Calculated properties

| formula | symmetry | case | method | remark | substitution energy E_sub [eV] |
|---|---|---|---|---|---|
| Ge3Si3N8 | R3 | In substituting for Si, 1 in 6 | PET-OMat-S+D3(BJ) (machine-learned potential) | - | 3.89 |
| Pt2CuAl | P4/mmm | Ge substituting for Al, 1 in 8 | DFT-PBE | - | 1.63 |
| monoclinic W2MoGe2Si4 | Cm | aluminum incorporated on the silicon sublattice (next to 2 Ge, 3 Mo, 3 Si and 2 W), 1 in every 12 substituted | PET-OMat-S (machine-learned potential) | - | 0.05 |
| Cs2FI | P4/mbm | S substituting for I, 1 in 8 | DFT (r2SCAN) | - | 2.46 |
| PdAu2In3 | Cmmm | Ag substituting for Pd, 1 in 6 | DFT-PBEsol | - | 0.29 |
| orthorhombic YInN2 | Imm2 | cadmium incorporated on the yttrium sublattice (site 3 of 4), 1 in every 8 substituted | r2SCAN+D3(BJ)-ATM | doubtful: it includes the strain energy of another functional's geometry | 5.75 |
| hexagonal titanium monosulphide | P-6m2 | hafnium incorporated on the titanium sublattice, 1 in every 18 substituted | PET-OMat-S (machine-learned potential) | - | 0.09 |
| BaSrTi2O6 | I4mm | F substituting for O (6-fold site), 1 in 18 | DFT (LDA) | doubtful: it includes the strain energy of another functional's geometry | -0.64 |
| monoclinic ordered Ga0.6Al0.4As | Cm | germanium incorporated on the gallium sublattice (site 1 of 3), 1 in every 9 substituted | DFT (LDA) | doubtful: it includes the strain energy of another functional's geometry | 1.23 |
| NiCuZn2 | Pmmm | Fe substituting for Ni, under -2.4% of biaxial strain in the (010) plane ({001} on the underlying tetragonal axes), 1 in 8 | SevenNet-0 (machine-learned potential) | - | 0.75 |
| MgZnO2 | Pmmm | Au substituting for Mg (site 1 of 2), 1 in 12 | PET-OMat-S (machine-learned potential) | - | 7.40 |
| alpha-trisilicon tetranitride | P31c | germanium incorporated on the silicon sublattice (site 2 of 2), 1 in every 12 substituted | r2SCAN+rVV10 | doubtful: it includes the strain energy of another functional's geometry | 2.74 |